First-principles data

A neutral missing germanium atom in orthorhombic Y$_3$GeC in Cmcm (supercell size: 30 atoms, reference: pure elements) was studied in r2SCAN, where its formation energy equals 2.77 eV. Within r2SCAN, a neutral missing carbon atom (next to 1 Fe) in monoclinic Y$_2$FeC$_2$ (yttrium iron carbide) in C2/m (supercell size: 30 atoms, reference: pure elements) (remark: doubtful) is found to have a formation energy of 1.27 eV. A neutral missing aluminum atom (site 2 of 5) in tetragonal Y$_2$CuAl$_7$ intermetallic in P4mm (supercell size: 30 atoms, reference: pure elements) was studied in PET-OMat-S (machine-learned potential), where its formation energy equals 0.58 eV. A neutral missing zinc atom (next to 4 Pd and 4 Zn) in cubic TiPdZn$_2$ intermetallic in F-43m (supercell size: 32 atoms, reference: pure elements) was studied in HSE06 (remark: doubtful: it includes the strain energy of another functional's geometry), where its formation energy equals 2.30 eV. Within HSE06, a neutral missing silicon atom (site 5 of 7) in orthorhombic GeSi$_{13}$ in Imm2 (in the germanium-rich limit, using a cell of 70 atoms) (remark: doubtful: it includes the strain energy of another functional's geometry) is found to have a formation energy of 4.11 eV. Within r²SCAN+D4, a neutral missing indium atom (site 3 of 3) in trigonal ordered In$_{0.375}$Ga$_{0.625}$Te$_{0.125}$Se$_{0.875}$ in P3m1 (supercell size: 48 atoms, reference: pure elements) is found to have a formation energy of 2.51 eV. A neutral missing tungsten atom in a sheet of NbWS$_2$Te$_2$ (supercell size: 36 atoms, reference: pure elements) was studied in r2SCAN, where its formation energy equals 3.02 eV. A neutral native platinum interstitial in tetragonal Zr$_4$PtSi (zirconium platinum silicide) in P4/mcc (supercell size: 24 atoms, reference: pure elements) was studied in r²SCAN+rVV10+SOC, where its formation energy equals 1.79 eV. A neutral C vacancy in CeC3O6H3 in R3m (26-atom cell, from the pure elements) was studied in r2SCAN, where its formation energy equals 2.08 eV. A neutral missing cadmium atom (next to 4 S) in tetragonal ordered CdS$_{0.4}$Se$_{0.6}$ in I-4m2 (supercell size: 30 atoms, reference: pure elements) was studied in r²SCAN+rVV10, where its formation energy equals 4.51 eV. A neutral Al vacancy (next to 3 As and 1 Sb) in In5Al2As4Sb3 in Cm (28-atom cell, from the pure elements) was studied in AM05 (remark: doubtful: it includes the strain energy of another functional's geometry), where its formation energy equals 2.74 eV. A neutral Ca interstitial in CaPd2Sn in P63/mmc (32-atom cell, from the pure elements) was studied in PET-OMat-S (machine-learned potential), where its formation energy equals 0.26 eV.